Simulation summary

RbLiZn3O4 (Cm) by HSE06 (remark: without LO-TO splitting) -> maximum zone-center phonon frequency (no LO-TO splitting) 627 cm-1
ScGe2 (Cmcm), ε_biax = +2% in the (001) plane by HSE06 (remark: without LO-TO splitting) -> maximum zone-center phonon frequency (no LO-TO splitting) 269 cm-1
LaGaSeS (Pm) by PBEsol (remark: without LO-TO splitting) -> maximum zone-center phonon frequency (no LO-TO splitting) 227 cm-1
In2Al3N4Sb (Cm) by MACE-MPA-0 (machine-learned potential) (remark: doubtful: it relaxed to a cell whose proportions differ from the given one's by over 8%; without LO-TO splitting) -> maximum zone-center phonon frequency (no LO-TO splitting) 714 cm-1